Calculated properties

harmonic transition-state theory on rev-vdW-DF2 run on the reaction Al(CH3)3Cl* + RuCl(CO)3* → Ru(CH3)Cl(CO)3* + Al(CH3)2Cl* on Al-terminated RuAl(100) (remark: this method missed its lab check on barriers; an adsorbate has partly split) finished: log10 of the forward rate constant in s⁻¹ (200 °C, per site at unit coverages) = -0.4, log10 of the forward rate constant in s⁻¹ (300 °C, per site at unit coverages) = 2.0, log10 of the forward rate constant in s⁻¹ (400 °C, per site at unit coverages) = 3.7
ωB97M-V//r2SCAN+rVV10 run on (2×1)-reconstructed Si(100) carrying one H on every dimer atom, etch step (*Si)2(*SiH)SiH + HBr(g) → (*Si)2SiHBr + *SiH2 (HBr breaking the Si-Si dimer bond), A = 1.18 nm² per surface cell (remark: not checked against measurements) finished: adsorption energy before reaction (negative if bound) = -0.16 eV, reaction energy (from the separated reactants to the product) = -1.05 eV
HSE06//r2SCAN+rVV10 run on rearranged variant of OH/a-SiO2 after 2.8 Cl-for-OH substitutions per nm², A = 1.45 nm² per surface cell (remark: a rebuilt layer, which a real surface needn't reach; one patch of a glass that a learned potential made) finished: highest occupied level of the slab's upper half (relative to vacuum) = -9.14 eV, lowest unoccupied level of the slab's upper half (relative to vacuum) = -2.10 eV
transition-state theory on optB88-vdW//r2SCAN+rVV10 run on hydroxylated monoclinic ZrO2 (-111) surface with a bridging OH density of 4.5 nm⁻², MoOF4 adsorbed, slab cell with a surface area of 1.33 nm² (remark: not checked against measurements; includes a rearrangement of the surface) finished: Arrhenius activation energy of molecular desorption (250 °C) = 2.62 eV, log10 of the rate constant of molecular desorption in s⁻¹ (150 °C) = -12.9, log10 of the rate constant of molecular desorption in s⁻¹ (250 °C) = -6.9, log10 of the rate constant of molecular desorption in s⁻¹ (350 °C) = -2.9, log10 of the rate constant of molecular desorption in s⁻¹ (450 °C) = 0.0
r2SCAN with half a core hole run on amorphous InGaZnO4 of low density (4.75 g/cm³), O atom (of those within 4 Å) whose 1s level changes most at an O vacancy (charge 0) (remark: such values missed their lab check; a learned potential made the glass; some sites aren't minima in HSE06; some sites include a lasting rearrangement of the glass) finished: shift of the centroid of the O K-edge absorption (relative to the same atom without the defect, mean over 15 sites) = -0.07 eV, shift of the centroid of the O K-edge absorption (relative to the same atom without the defect, lowest of 15 sites) = -0.38 eV, shift of the centroid of the O K-edge absorption (relative to the same atom without the defect, highest of 15 sites) = 0.46 eV, scatter (1σ) of the shift of the centroid of the O K-edge absorption (over 15 sites) = 0.22 eV, shift of the centroid of the O K-edge absorption (relative to the same atom without the defect, mean over the 3 sites where it's bonded to 2 In and 1 Ga) = 0.03 eV, shift of the centroid of the O K-edge absorption (relative to the same atom without the defect, mean over the 4 sites where it's bonded to 1 In, 1 Ga and 1 Zn) = -0.21 eV
r2SCAN run on ZrAl (Cmcm, orthorhombic), Al–vacancy pair on the Zr sublattice (remark: not checked against measurements; its lowest form is Al vacancy plus 2 × Al on Zr's site; a lower path may exist; uses lower magnetic states in which it wasn't relaxed) finished: migration volume (along b) = 4.8 Å³, Vineyard attempt frequency (along b) = 11 THz, magnitude of the saddle's imaginary frequency (along b) = 3.0 THz
harmonic transition-state theory on optB88-vdW//rev-vdW-DF2 run on dissociation of adsorbed CH3C(CH)CH2 into adsorbed CH3C(CH)CH and H on W(110) (remark: the same calculation in rev-vdW-DF2 missed its lab check on barriers) finished: log10 of the forward rate constant in s⁻¹ (200 °C) = 10.9, log10 of the forward rate constant in s⁻¹ (300 °C) = 11.4, log10 of the forward rate constant in s⁻¹ (400 °C) = 11.8, log10 of the backward rate constant in s⁻¹ (300 °C, per site at unit coverages) = 5.6
RPBE ΔSCF on r2SCAN+rVV10 geometries run on Mo(110), with half a layer of O in threefold hollows (2×1), surface Mo atom (bonded to O and 10 Mo, and to O of the adsorbate; 1.2 Å below the adsorbate-free surface's top heavy atom; one of 2 alike) beside reacted Si(OEt)4 (split into C6H15O3Si (on Mo and O) and C2H5O (on Mo)), coverage 0.89 per nm² (remark: its lab check passed, but had no case like this; other products may be lower) finished: core-level Mo 3d5/2 binding energy (from the Fermi level, calibrated to one measured line) = 228.13 eV, core-level Mo 3d5/2 binding-energy shift (relative to the substrate's own line) = 0.23 eV
r2SCAN+rVV10 run on slab model of the tetragonal HfO2 (100) surface (P42/nmc, free-standing, 8 cation layers), indexed using lattice constants 3.6 × 3.6 × 5.2 Å, double-sided O adsorption as peroxo species, +3 O per face per lateral cell of 37 Å² (remark: not checked against measurements; it may have no barrier to the lower form; only metastable; the k-mesh can miss a band edge) finished: ionisation energy (face with the higher vacuum level) = 7.63 eV, ionisation energy (face with the lower vacuum level) = 7.23 eV, electron affinity (face with the higher vacuum level) = 4.47 eV, electron affinity (face with the lower vacuum level) = 4.07 eV, calculated band gap (counting any surface states) = 3.2 eV
r2SCAN+rVV10 run on H-saturated Si0.5Ge0.5(100)-(2×1) with one H per dimerized surface atom, band of the bend of GeH bonded to Ge and two Si (2 modes per cell) at the reacting site after the step Si-H* + Hf(NMe2)4 → Si-Hf(NMe2)3* + HNMe2, A_cell = 1.2 nm² (remark: not checked against measurements; this method's intensities are noisy on Si and Ge, and weak ones by twofold or more; one random arrangement of the alloy; the product may have lower forms) finished: infrared intensity (per cell, field normal to the surface) = 0.7 km/mol
r2SCAN run on O solute at the Σ3 (111)[1-10] STGB in fcc Cu, 1 solute atom per 0.66 nm² (remark: not checked against measurements) finished: free-surface segregation energy from an interstitial site in bulk Cu (negative if bound) (solute at its most stable site on either fracture surface) = -1.88 eV
r2SCAN-D4//ωB97X-D3(BJ) run on the gas-phase dissociation GaH2Me → GaH2 + CH3 (remark: not checked against measurements) finished: bond dissociation energy at 0 K = 2.98 eV